DFT results

With r2SCAN, we obtain for diyttrium tricarbide [I-43d] a mean Y Bader volume of 14.5 Å³ and a mean C Bader volume of 13.7 Å³.
With r2SCAN, we obtain for MnFeCo6 [Amm2] a mean net atomic charge of Mn from Bader analysis of 0.46 e, a mean net atomic charge of Fe from Bader analysis of 0.25 e and a mean net atomic charge of Co from Bader analysis of -0.12 e.
Calculations on BaCuAs [P63/mmc] with r2SCAN+rVV10 yield a σ_abs/V for a small spherical nanoparticle in water at λ = 400–700 nm of 13 μm²/μm³ and a σ_abs/V for a small spherical nanoparticle in water at λ = 700–1350 nm of 1.2 μm²/μm³.
Calculations on Ru2AlB2 [I4/mmm] with r2SCAN yield a mean Ru Bader volume of 17.4 Å³, a mean Al Bader volume of 5.5 Å³ and a mean B Bader volume of 6.7 Å³.
Calculations on SbAs2P [P4mm] with r2SCAN yield a plasma frequency ω_p of 2.78 eV, a v_F,rms of 7.68 ×10⁵ m/s, a resistivity–mean free path product (ρλ) of 54.4 ×10⁻¹⁶ Ω m², a min. plasma freq. of 0.97 eV, a highest plasma frequency ω_p in any direction of 3.33 eV and a product of bulk resistivity and mean free path (ρ_0λ) along the optimal axis of 38.9 ×10⁻¹⁶ Ω m².
With r2SCAN, we obtain for Cu2Au5Zn5 [C2/m] a plasma frequency ω_p of 7.46 eV, a v_F,rms of 11.4 ×10⁵ m/s, a resistivity–mean free path product (ρλ) of 10.4 ×10⁻¹⁶ Ω m², a min. plasma freq. of 7.06 eV, a highest plasma frequency ω_p in any direction of 7.67 eV and a product of bulk resistivity and mean free path (ρ_0λ) along the optimal axis of 9.70 ×10⁻¹⁶ Ω m².
With r2SCAN+rVV10, we obtain for Y2CuSb4 [P-4m2] a modulus of rigidity (G) of 38.5 GPa, an E-modulus of 98.6 GPa, a transverse contraction ratio of 0.28, a density of 6.92 g/cm³, a bulk modulus (K) of 73.6 GPa and a universal anisotropy index (5G_V/G_R + K_V/K_R − 6) of 0.31.
Calculations on YPtP [P-6m2] with r2SCAN yield a mean net atomic charge of Y from Bader analysis of 1.87 e, a mean net atomic charge of Pt from Bader analysis of -1.17 e and a mean net atomic charge of P from Bader analysis of -0.71 e.